compound, space group, case, functional, remark, result
Al, Fm-3m, "Li migration by the vacancy mechanism, on Al's site, paired with a vacancy of Al", PBEsol on r²SCAN geometries, not checked against measurements, "E_m (3D) 0.67 eV; highest saddle-point energy for solute jumps, relative to the most stable solute–vacancy pair 0.54 eV; vacancy–solute binding energy, positive for attraction -0.03 eV"
amorphous InGaO_x (In/Ga = 3/1), -, "Ga atom (with a share of the trapped electrons; neighbours O at 1.89, 1.91, 2.05 and 2.10 Å; nearest metal In at 3.05 Å; 1.62 Å from the defect) at an O vacancy (charge 0; the missing O was bonded to 3 In and 1 Ga; nearest metals Ga at 1.6 Å, In at 2.0 Å, In at 2.3 Å, In at 2.7 Å and Ga at 3.4 Å)", HSE06 ΔSCF on r²SCAN geometries, not checked against measurements; a learned potential made the glass; it may ionize in a larger cell, Ga 2p core-level binding energy shift relative to the Ga average in the defect-free film -0.60 eV
amorphous phase of In-Ga-Zn-O with 1:1:2 cation stoichiometry, -, "In atom (bonded to 4 O; 3.64 Å from the defect) at an O vacancy (charge 0; the missing O was bonded to 2 Ga and 1 Zn; nearest metals Zn at 1.5 Å, Ga at 1.8 Å, Ga at 2.1 Å, Zn at 3.1 Å and Zn at 3.3 Å)", r2SCAN meta-GGA, not checked against measurements; a learned potential made the glass; includes a lasting rearrangement of the glass; with the core hole its sign may differ, In 1s BE shift (initial state only) vs. mean In BE of the defect-free film 0.31 eV; initial-state ΔBE(In 1s) vs. the same atom without the defect -0.13 eV
the reaction (Cp)* → cyclo[CCHCHCHCH]* + H* on Al/Cu-terminated η2-CuAl(001) (axes b < c < a), -, -, harmonic transition-state theory on r²SCAN+rVV10//rev-vdW-DF2, the same calculation in rev-vdW-DF2 missed its lab check on barriers, "base-10 logarithm of the forward reaction rate constant in s⁻¹ at 200 °C -1.7; base-10 logarithm of the forward reaction rate constant in s⁻¹ at 300 °C 0.8; base-10 logarithm of the forward reaction rate constant in s⁻¹ at 400 °C 2.6; log10 of the reverse rate constant in s⁻¹ at 300 °C, per site at unit coverages 1.9"
amorphous InGaO_x (In/Ga = 1/5), -, "O atom (neighbours Ga at 1.88 Å (which has 4 O), Ga at 1.91 Å (5 O), Ga at 2.07 Å (5 O)), defect-free, quenched sample 3, 1 eV broadening, energy scale calibrated to ZnO's measured peak", r²SCAN with a full core hole, such values missed their lab check; a learned potential made the glass, "O K-edge absorption onset at a cross section of 0.25 Mb 532.40 eV; O K-edge XAS centroid (528–548 eV) 538.54 eV; X-ray absorption peak energy E_p (O K edge, 1st of 3 peaks) 534.4 eV; hν at the 2nd of 3 O K-edge absorption maxima 540.1 eV; position of the 3rd of 3 oxygen K-edge X-ray absorption peaks 545.1 eV"
aqueous conversion of H2O2 + Si(OH)3(Si(GeH3)3) into H2O + Si(OH)3(OSi(GeH3)3), -, "undissociated molecules at 1 mol/L in pure water, no explicit solvent", LC-ωPBE-D3(BJ)/SMD//B3LYP-D4, checked against only a few measurements, reaction free energy at 25 °C -503.8 kJ/mol
HZO, #7, "tungsten incorporated on the hafnium sublattice paired with lanthanum incorporated on the hafnium sublattice, polar orthorhombic phase, Hf and Zr in alternate (001) planes, charge -1, spin 1, about C1 symmetry, nucleus: La with 8 O at 2.23 to 2.92 Å, part of the defect, 3.68 Å from the atom with the most spin", PBEsol on HSE06 geometries, hardly checked against measurements for such a metal; the isotropic part lacks core polarization, isotropic part of the ¹³⁹La hyperfine tensor 0.99 MHz; anisotropic ¹³⁹La hyperfine coupling constant b (A∥ = a + 2b) 0.76 MHz
monoclinic hafnia, #14, "tin incorporated on the hafnium sublattice paired with lanthanum incorporated on the hafnium sublattice, in its lowest form at each charge", HSE06 hybrid DFT, not checked against measurements, "charge-state transition level (0/-) referenced to the VBM 0.99 eV; d(E_T − E_V)/dp, 0/-1 level 3 meV/GPa; shift per unit pressure of the (0/-1) trap depth measured from the conduction band edge, E_C − E_T -2 meV/GPa"
free-standing (101) slab of tetragonal (P42/nmc) Hf0.5Zr0.5O2 with 6 cation layers, -, "indexed on a 3.6 × 3.6 × 5.2 Å cell, Hf and Zr in alternate planes, bare, doped with 2 Nd for Hf and 1 O vacancy per 45 Å² cell, dopants in the second cation layer", r²SCAN+rVV10, not checked against measurements; the doped film is only metastable, solution energy of Nd taking up hexagonal Nd2O3 and giving off monoclinic HfO2 -0.593 eV per Nd; doping-induced change in the vacuum level difference (dopant-side surface minus opposite surface) -1.29 eV
Br-terminated Si(100)-(2×1) (one Br per dimer atom), -, "O atom (in Cl2MoO2; bonded to Mo) of reacted MoO2Cl2 (turned into BrCl2MoO2 (with Br from the slab, on Si)), coverage 0.85 per nm²", r²SCAN on r²SCAN+rVV10 geometries, other products may be lower, ground-state Bader charge of O -0.68 e
gaseous Al(tBu)3, -, name: tris(tert-butyl)aluminium, G0W0@ωB97X-D3(BJ)//ωB97X-D3(BJ), not checked against measurements, "binding energy of occupied level 14, counted from the highest, with levels of like energy grouped 22.0 eV; binding energy of occupied level 15, counted from the highest, with levels of like energy grouped 24.9 eV"
gaseous InMeI2, -, name: diiodo(methyl)indium, G0W0@ωB97X-D3(BJ)//ωB97X-D3(BJ), not checked against measurements, "binding energy of occupied level 2, counted from the highest, with levels of like energy grouped 9.6 eV; binding energy of occupied level 3, counted from the highest, with levels of like energy grouped 9.7 eV; binding energy of occupied level 4, counted from the highest, with levels of like energy grouped 10.1 eV; binding energy of occupied level 5, counted from the highest, with levels of like energy grouped 10.7 eV; binding energy of occupied level 6, counted from the highest, with levels of like energy grouped 10.9 eV; binding energy of occupied level 7, counted from the highest, with levels of like energy grouped 13.8 eV"
reaction NH3* → NH2* + H* on Rh(211) precovered with 1.7 hfac per nm², -, "1.78 nm² cell, hfac: hexafluoroacetylacetonate", optB88-vdW//rev-vdW-DF2, not checked against measurements; the layer has a lower arrangement that the search missed; the search may have missed a lower arrangement of the layer, reaction energy for separately adsorbed reactants and products 0.09 eV
AuAl, P21/m, "interstitial N, cell with β = 92°", RPBE, not checked against measurements; a lower pair with a displaced host atom isn't counted, "defect formation energy relative to the lowest-energy N site at the Au-rich limit where a native defect becomes spontaneous 0.70 eV; defect formation energy relative to the lowest-energy N site at the Al-rich limit where a native defect becomes spontaneous 1.56 eV; formation energy relative to the most stable N site, at the midpoint of the chemical potential range 1.13 eV"
amorphous phase of In-Ga-Zn-O with 1:1:4 cation stoichiometry, -, "Ga atom (with a share of the trapped electrons; neighbours O at 1.81, 1.84 and 1.87 Å; nearest metal In at 2.65 Å; 2.96 Å from the defect) at interstitial H (charge -1; as a hydroxyl; nearest metals Zn at 2.5 Å, Zn at 2.7 Å, Zn at 2.8 Å, Zn at 2.8 Å and Ga at 3.0 Å)", LAK on r²SCAN geometries, "such values missed their lab check; a learned potential made the glass; metals trap two of the electrons, and in HSE06 such forms are almost never as stable as charge +1", ⁷¹Ga NMR quadrupolar coupling parameter C_Q 15.6 MHz; quadrupolar asymmetry parameter η_Q 0.80
alpha-gallium nitride, -, "interstitial fluorine paired with indium incorporated on the gallium sublattice, charge 0, spin 1/2, about C1 symmetry, nucleus: F with 2 Ga at 1.86 to 2.01 Å, part of the defect, 2.19 Å from the atom with the most spin", HSE06 hybrid DFT, this charge is never the stable one; in a test radical the isotropic part was over 25% off the all-electron value, ¹⁹F isotropic hyperfine interaction A_iso 274 MHz; anisotropic ¹⁹F hyperfine constant b (A∥ = a + 2b) 132 MHz